First-principles data

Compound & Method & Remark & Log10 of the forward rate constant in s⁻¹ (200 °C) & Log10 of the forward rate constant in s⁻¹ (300 °C) & Log10 of the forward rate constant in s⁻¹ (400 °C) & Log10 of the backward rate constant in s⁻¹ (300 °C, per site at unit coverages) & Log10 of the reaction probability per collision from the gas (300 °C) \\
\hline
the reaction cyclo[C(CH(CH3)2)CH2CH2C(CH3)CHCH]* → cyclo[C(CH(CH3)2)CHCH2C(CH3)CHCH]* + H* on Ru(0001) & harmonic transition-state theory on rev-vdW-DF2 & this method missed its lab check on barriers & 10.4 & 11.0 & 11.4 & 2.7 & 0.0 \\